Computed values

hexagonal CaLaPt₂Ni₆B₂ (space group P6/mmm), +2% biaxial strain in the (0001) plane by MN15-L -> density of states within about 0.4 eV of the Fermi level 0.431 states/eV per atom